Within PBEsol+D3, Cd<sub>2</sub>SSe (space group P-6m2) is found to have a lowest q = 0 optical phonon frequency ν<sub>opt</sub> (minus sign if imaginary) of 60.67 1/cm. Within GGA-PBEsol, MgCdTe<sub>2</sub> (space group I-42d) is found to have a lowest q = 0 optical phonon frequency ν<sub>opt</sub> (minus sign if imaginary) of 39.05 1/cm, an ε<sub>∞</sub> (isotropic average) of 6.884 and a mean long-wavelength refractive index of 2.624.